compound & space group & theory & band center of the strongest IR absorption [1/cm] & IR intensity of the most intense mode [km/mol] & infrared intensity sum [km/mol] & highest infrared-active longitudinal optical mode frequency [1/cm] \\
\hline
Ba4MnSn3O12 & Im-3m & r²SCAN+U and HSE06 & 238 & 9043 & 19988 & 729 \\
Bi2FeTiO6 & P1 & r²SCAN+U and HSE06 & 376 & 1214 & 12329 & 692 \\
FeC$_4$O$_4$·2H$_2$O & #148 & r²SCAN+U+rVV10 and HSE06 & 1551 & 4288 & 15684 & 3419 \\
BaAg$_2$ZrS$_4$ & #23 & r²SCAN+rVV10 and r²SCAN & 350 & 606 & 2643 & 389 \\
Ag$_4$Cu$_3$F$_{10}$ & #139 & PBEsol+U & 170 & 723 & 3743 & 542 \\
Al$_2$TeSe$_2$ & #109 & r²SCAN+rVV10 and r²SCAN & 294 & 820 & 1540 & 443 \\
CdCl2-type CdBr$_2$ & - & r²SCAN+rVV10 and r²SCAN & 113 & 217 & 256 & 183 \\
YZn$_3$N$_3$ & #194 & r2SCAN meta-GGA & 330 & 4400 & 7698 & 626 \\
Ba$_7$Nb$_3$O$_{15}$ & #1 & r²SCAN and HSE06 & 521 & 1584 & 22388 & 800 \\
Re2O5(SO4)2 & Pba2 & r²SCAN+rVV10 and r²SCAN & 756 & 3167 & 13805 & 1405 \\
Rb$_3$TiF$_7$ & #127 & r2SCAN meta-GGA & 561 & 1438 & 3029 & 658 \\
PbFCl-type NdSF & - & r2SCAN meta-GGA & 205 & 883 & 1334 & 409 \\
HfAs$_2$O$_7$ & #15 & r2SCAN meta-GGA & 847 & 2106 & 8734 & 1011 \\
KAs & #19 & r²SCAN+rVV10 and r²SCAN & 135 & 27.9 & 152 & 217 \\
RbGdSe$_2$ & #166 & r²SCAN+rVV10 and PBEsol & 125 & 609 & 747 & 197 \\
Li$_3$N & #191 & r2SCAN meta-GGA & 432 & 1235 & 2163 & 745 \\
Sb$_2$TeS$_2$ & #160 & r²SCAN+rVV10 and r²SCAN & 77 & 4376 & 6075 & 254 \\
BiF$_3$ & #62 & r2SCAN meta-GGA & 95 & 636 & 1931 & 475 \\
K$_2$Na(NH$_2$)$_3$ & #84 & r2SCAN meta-GGA & 146 & 310 & 2195 & 3453 \\
Sr$_2$BiInO$_6$ & #14 & r2SCAN meta-GGA & 257 & 948 & 6999 & 638 \\
Ta$_3$Sb(PO$_4$)$_6$ & #146 & r2SCAN meta-GGA & 918 & 9341 & 49091 & 1250 \\
PrBi$_2$O$_4$Cl & #123 & r2SCAN meta-GGA & 269 & 4724 & 7213 & 527 \\
CaZn2As2 & P-3m1 & r2SCAN meta-GGA & 196 & 997 & 1659 & 249 \\
cubic SmCu3Fe4O12 & No. 204 & r²SCAN+U and HSE06 & 490 & 11507 & 19351 & 652 \\
K3Ni2F7 & I4/mmm & r²SCAN+U and HSE06 & 448 & 734 & 2235 & 516 \\
LiCoPO$_4$ & #62 & r²SCAN+U and HSE06 & 934 & 881 & 4280 & 1176 \\
MgHgS$_2$ & #115 & r2SCAN meta-GGA & 223 & 494 & 1477 & 382 \\
FeTe6O13 & P-1 & r²SCAN+U and HSE06 & 312 & 1691 & 19693 & 786 \\
NaLiB4O7 & Fdd2 & r2SCAN meta-GGA & 976 & 1326 & 10352 & 1492 \\
Cs$_2$CdP$_2$O$_7$ & #62 & r2SCAN meta-GGA & 1089 & 1824 & 6206 & 1204 \\
orthorhombic Sc$_2$Mo$_3$O$_{12}$ & - & r2SCAN meta-GGA & 825 & 3159 & 20371 & 1008 \\
Mg3HgO4 & Cmmm & r2SCAN meta-GGA & 249 & 1074 & 5418 & 639 \\